Simulation summary

harmonic transition-state theory on optB88-vdW//rev-vdW-DF2 gives the reaction Ta(CH3)3Cl2* + H* → Ta(CH3)2Cl2* + CH4* on Al-terminated Al3Ta(110) (remark: the same calculation in rev-vdW-DF2 missed its lab check on barriers; an adsorbed state has a lower form, perhaps behind a barrier; a lower minimum lies just before the saddle) a log₁₀(k1/s⁻¹), forward step, per site with θ = 1 for each adsorbed reactant, T = 200 °C of 6.9, a log₁₀(k1/s⁻¹), forward step, per site with θ = 1 for each adsorbed reactant, T = 300 °C of 7.5 and a log₁₀(k1/s⁻¹), forward step, per site with θ = 1 for each adsorbed reactant, T = 400 °C of 7.9.

rev-vdW-DF2 gives MoO2Cl2* dissociation to MoOCl2* + O* over Si-precovered, Si-terminated tetragonal MoSi2(112) (16.9 adatoms/nm²) (1.24 nm² surface supercell) (remark: this method missed its lab check on clean surfaces' barriers; the layer has a lower arrangement that the search missed; the saddle has no imaginary mode on a rigid slab; the surface itself rearranges; counts from the reactant's rearranged layer; the top may be too high, as its layer is in a higher form than the reactant's; the clean surface was searched harder than the layer; the saddle is mainly another motion than the bond's breaking; further bonds break past the saddle) a transition-state destabilization relative to the clean surface, both energies referenced to the gas (positive = less stable) of 0.41 eV.

r2SCAN predicts that an In atom (neighbours O at 2.05, 2.08, 2.10 and 2.24 Å; nearest metal Ga at 2.94 Å; 2.4 Å from the defect) at an O vacancy (charge +1; the missing O was bonded to 2 In and 1 Ga; nearest metals In at 1.1 Å, In at 2.4 Å, Ga at 2.9 Å, Ga at 3.3 Å and Zn at 3.7 Å) in amorphous InGaZnO4 (cooled at 270 K/ps) (remark: a learned potential made the glass; the structure isn't a minimum in HSE06; this form is never the stable one in HSE06) has a l = 0 component of the spin population in the atom's PAW augmentation sphere of 0.038 electrons, a spin-up minus spin-down p occupancy of the atom's PAW sphere of 0.042 electrons and a d spin density integrated over the atom's PAW sphere of 0.010 electrons.

TASK on r2SCAN geometries gives Si3Ge (P-4m2) with Sn on 0.694% of the Si sites (2.5×10²⁰ cm⁻³) (ordered alloy, periodic array of neutral dopants, site beside 2 Si and 2 Ge, at the undoped r2SCAN lattice, site symmetry mm2, no spin-orbit coupling) (remark: not checked against measurements; another form is close in energy, and other methods may prefer it) an electron–dopant coupling strength (RMS matrix element × cell volume, Δk = 0.38 Å⁻¹, 0.18 eV from the CB edge) of 22 eV Å³.